{"formula": "tetragonal CsAlMo2O8 (cesium aluminum molybdate)", "sg": "P-4, tetragonal", "xc": "r2SCAN", "crystal density [g cm⁻³]": 2.76, "E_coh [eV atom⁻¹]": 5.51}
{"formula": "tetragonal KInI2", "sg": "P4/mmm, tetragonal", "xc": "rev-vdW-DF2", "crystal density [g cm⁻³]": 4.53}
{"formula": "monoclinic Pt4SbTe3", "sg": "Pm, monoclinic", "xc": "r2SCAN+rVV10", "crystal density [g cm⁻³]": 11.75, "formation energy with respect to competing phases [meV per atom]": 36, "E_coh [eV atom⁻¹]": 4.70, "density of states at the Fermi level [per eV per atom]": 0.45}
{"formula": "trigonal BiTeI (bismuth telluride iodide)", "sg": "P3m1, trigonal", "xc": "r2SCAN+rVV10", "crystal density [g cm⁻³]": 6.67, "formation energy with respect to competing phases [meV per atom]": -31, "E_coh [eV atom⁻¹]": 2.58, "measured": "density 6.91 g/cm³ (experimental density)"}
{"formula": "cubic NaHg", "sg": "Pm-3m, cubic", "xc": "r2SCAN", "crystal density [g cm⁻³]": 7.47, "formation energy with respect to competing phases [meV per atom]": 14, "E_coh [eV atom⁻¹]": 1.02, "density of states at the Fermi level [per eV per atom]": 0.42}
{"formula": "hexagonal CsPd3Bi3", "sg": "P6_3/m, hexagonal", "xc": "r2SCAN+rVV10", "crystal density [g cm⁻³]": 8.53, "formation energy with respect to competing phases [meV per atom]": 79, "E_coh [eV atom⁻¹]": 3.40, "density of states at the Fermi level [per eV per atom]": 0.59}
{"formula": "Nb2MoGe2", "sg": "P4/mbm", "xc": "r2SCAN", "crystal density [g cm⁻³]": 8.74, "formation energy with respect to competing phases [meV per atom]": 88, "E_coh [eV atom⁻¹]": 5.57, "density of states at the Fermi level [per eV per atom]": 0.54}
{"formula": "hexagonal YbNiZn", "sg": "P-62m, hexagonal", "xc": "PBE", "crystal density [g cm⁻³]": 9.24, "formation energy with respect to competing phases [meV per atom]": 17, "E_coh [eV atom⁻¹]": 2.87, "density of states at the Fermi level [per eV per atom]": 0.66}
{"formula": "monoclinic BaZnP2", "sg": "P2_1/m, monoclinic", "xc": "r2SCAN+rVV10", "crystal density [g cm⁻³]": 4.81, "formation energy with respect to competing phases [meV per atom]": 86, "E_coh [eV atom⁻¹]": 3.58, "density of states at the Fermi level [per eV per atom]": 0.07}
{"formula": "monoclinic Te3Cl2 (tritellurium dichloride)", "sg": "P2_1/c, monoclinic", "xc": "r2SCAN+D4", "crystal density [g cm⁻³]": 4.79, "formation energy with respect to competing phases [meV per atom]": -18, "measured": "density 4.98 g/cm³ (single crystal, X-ray density, X-ray diffraction)"}
{"formula": "Tc2Ir7C", "sg": "P-6m2", "xc": "r2SCAN", "crystal density [g cm⁻³]": 19.35, "formation energy with respect to competing phases [meV per atom]": 139, "E_coh [eV atom⁻¹]": 7.02, "density of states at the Fermi level [per eV per atom]": 0.80}
{"formula": "α-GeTe", "sg": "R3m", "xc": "r2SCAN+D4", "crystal density [g cm⁻³]": 5.94, "formation energy with respect to competing phases [meV per atom]": 20, "measured": "density 6.17 g/cm³ (single crystal, 298 K)"}
{"formula": "spinel zinc cobaltite", "xc": "r2SCAN+U", "crystal density [g cm⁻³]": 6.25, "formation energy with respect to competing phases [meV per atom]": -47}
{"formula": "PbHfO3", "sg": "Ima2", "xc": "r2SCAN", "crystal density [g cm⁻³]": 10.16, "formation energy with respect to competing phases [meV per atom]": 20, "E_coh [eV atom⁻¹]": 6.30}
{"formula": "tetragonal BaPd2P2", "sg": "I4/mmm, tetragonal", "xc": "r2SCAN+rVV10", "crystal density [g cm⁻³]": 6.61, "E_coh [eV atom⁻¹]": 4.48, "density of states at the Fermi level [per eV per atom]": 0.622}
{"formula": "cubic CoIrP", "sg": "F-43m, cubic", "xc": "r2SCAN", "crystal density [g cm⁻³]": 12.24, "formation energy with respect to competing phases [meV per atom]": -8, "E_coh [eV atom⁻¹]": 5.55, "density of states at the Fermi level [per eV per atom]": 0.35}
{"formula": "monoclinic InSn2Cl5", "sg": "P2_1/c, monoclinic", "xc": "r2SCAN+rVV10", "crystal density [g cm⁻³]": 4.03, "formation energy with respect to competing phases [meV per atom]": 20, "E_coh [eV atom⁻¹]": 3.18}
{"formula": "BaTiSe3", "sg": "Cmc21", "xc": "r2SCAN+rVV10", "crystal density [g cm⁻³]": 5.43, "formation energy with respect to competing phases [meV per atom]": -5, "E_coh [eV atom⁻¹]": 4.83, "density of states at the Fermi level [per eV per atom]": 0.05}
{"formula": "orthorhombic TbNi2CuSi6", "sg": "Cmcm, orthorhombic", "xc": "r2SCAN", "crystal density [g cm⁻³]": 5.83, "density of states at the Fermi level [per eV per atom]": 0.195}
{"formula": "hexagonal MgZnGa", "sg": "P6_3mc, hexagonal", "xc": "PBEsol", "crystal density [g cm⁻³]": 5.10, "density of states at the Fermi level [per eV per atom]": 0.34}
{"formula": "trigonal PtScTe4", "sg": "P-3m1, trigonal", "xc": "rev-vdW-DF2", "crystal density [g cm⁻³]": 7.64, "formation energy with respect to competing phases [meV per atom]": 8, "density of states at the Fermi level [per eV per atom]": 0.34}
{"formula": "TeO2", "sg": "P21/c", "xc": "r2SCAN+rVV10", "crystal density [g cm⁻³]": 5.49, "formation energy with respect to competing phases [meV per atom]": 41, "E_coh [eV atom⁻¹]": 3.81, "measured": "TeO2 (P41212): cohesive energy 3.57 eV per atom (heats of formation); TeO2 (tetragonal, P41212): density 5.99 g/cm³ (298 K, X-ray density)"}
{"formula": "post-perovskite calcium titanium oxide", "sg": "Cmcm, orthorhombic", "case": "treated as non-magnetic", "xc": "r2SCAN", "crystal density [g cm⁻³]": 4.12, "E_coh [eV atom⁻¹]": 6.43, "measured": "CaTiO3 (Pnma): density 4.05 g/cm³"}
{"formula": "GaS", "sg": "C2/m", "xc": "r2SCAN+D4", "crystal density [g cm⁻³]": 3.90, "measured": "GaS (P63/mmc): density 3.8 g/cm³"}
{"formula": "ThHg2", "sg": "P6/mmm", "xc": "r2SCAN", "crystal density [g cm⁻³]": 13.96, "formation energy with respect to competing phases [meV per atom]": 28, "E_coh [eV atom⁻¹]": 2.62, "density of states at the Fermi level [per eV per atom]": 0.66}
{"formula": "LiPbSeBr", "sg": "P4/nmm", "xc": "optB86b-vdW", "crystal density [g cm⁻³]": 5.36, "formation energy with respect to competing phases [meV per atom]": 92}
{"formula": "hexagonal RbAgThF6", "sg": "P-6, hexagonal", "xc": "r2SCAN", "crystal density [g cm⁻³]": 6.08, "formation energy with respect to competing phases [meV per atom]": 39, "E_coh [eV atom⁻¹]": 5.06}
{"formula": "tetragonal Hg3Se2Br2", "sg": "P-4m2, tetragonal", "xc": "r2SCAN+rVV10", "crystal density [g cm⁻³]": 7.11, "formation energy with respect to competing phases [meV per atom]": 100, "E_coh [eV atom⁻¹]": 1.85, "measured": "Hg3Se2Br2 (C2/m): density 7.24 g/cm³ (powder)"}
{"formula": "tetragonal Cu2HgZrSe4", "sg": "I-42m, tetragonal", "xc": "r2SCAN", "crystal density [g cm⁻³]": 6.20, "formation energy with respect to competing phases [meV per atom]": 108, "E_coh [eV atom⁻¹]": 3.63}
{"formula": "monoclinic ordered ZrTe2.5S0.5", "sg": "Pm, monoclinic", "xc": "r2SCAN+D4", "crystal density [g cm⁻³]": 6.04, "formation energy with respect to competing phases [meV per atom]": 53, "density of states at the Fermi level [per eV per atom]": 0.17}
{"formula": "B3 lithium chloride", "xc": "r2SCAN", "crystal density [g cm⁻³]": 1.72, "formation energy with respect to competing phases [meV per atom]": 6, "E_coh [eV atom⁻¹]": 3.50, "measured": "LiCl (Fm-3m): cohesive energy 164.8 kcal/mol, or 3.573 eV per atom; LiCl (rock-salt, Fm-3m): density 2.068 g/cm³ (298 K)"}
{"formula": "rhombohedral SnF3", "sg": "R-3, rhombohedral", "xc": "r2SCAN+rVV10", "crystal density [g cm⁻³]": 4.63, "formation energy with respect to competing phases [meV per atom]": 37, "E_coh [eV atom⁻¹]": 4.14}